{"formula": "α-cristobalite SiO2(101) with single silanols (one OH per surface Si) at 4.9 per nm²", "case": "reaction O-Ni(C5H5)* + HCOOH → O-Ni(O2CH)* + CpH (co-reactant's ligand exchange; following O-H* + NiCp2 → O-Ni(C5H5)* + CpH; the grafted Ni is bonded to one O of the surface), 1.63 nm² cell", "xc": "r²SCAN+rVV10", "remark": "this method missed its lab check on barriers; a barrierless path may exist; a higher saddle may lie on the way; a spin crossing wasn't calculated", "activation barrier (from the adsorbed state) [eV]": 0.97, "transition-state energy (relative to the separated reactants) [eV]": 0.04, "reverse barrier (from the adsorbed products) [eV]": 0.75}
{"formula": "(2×1) Ge(100) with one hydrogen atom chemisorbed on each atom of the surface dimers", "case": "etch step (*Ge)2(*GeH)GeBr + HBr(g) → (*Ge)2GeBr2 + *GeH2 (HBr breaking the Ge-Ge dimer bond), 1.28 nm² cell", "xc": "r²SCAN+rVV10", "remark": "this method missed its lab check on barriers", "activation barrier (from the adsorbed state) [eV]": 1.28, "transition-state energy (relative to the separated reactants) [eV]": 1.03, "reverse barrier [eV]": 1.09, "overall barrier (largest rise from any state to a later one) [eV]": 1.28}
{"formula": "(2×1) Si(100) with Cl on every dimer atom, one each", "case": "etch step (*Si)2(*SiCl)SiCl + Cl(g) → (*Si)2SiCl2 + *SiCl• (Cl• breaking the Si-Si dimer bond; biaxially strained by -2%), 1.14 nm² cell", "xc": "RPBE//r²SCAN+rVV10", "remark": "r2SCAN+rVV10 missed its lab check on barriers; a barrierless path may exist; its electronic state is in doubt; semilocal DFT tends to lower or remove radicals' barriers; the saddle may be that of another motion", "activation barrier (from the adsorbed state) [eV]": 0.28, "overall barrier (largest rise from any state to a later one) [eV]": 0.28}